Computed values

PET-OMat-S (machine-learned potential) predicts that Cs1 I4 In2 Rb1 (C2, #5) has an isotropic aggregate V<sub>S</sub> of 0.967 km s⁻¹ and an elastic-constant Debye temperature T<sub>D</sub> of 85.90 K.

PBEsol+D3(BJ) predicts that MgHg2Te3 (Imm2) has an isotropic aggregate V<sub>S</sub> of 1.273 km s⁻¹ and an elastic-constant Debye temperature T<sub>D</sub> of 133.2 K.